Simulation summary

Gd3 O7 Ru1 (Cmcm, #63) / r2SCAN meta-GGA / C$_{44}$: 68.7 GPa / C$_{55}$: 101 GPa / C$_{66}$: 84.1 GPa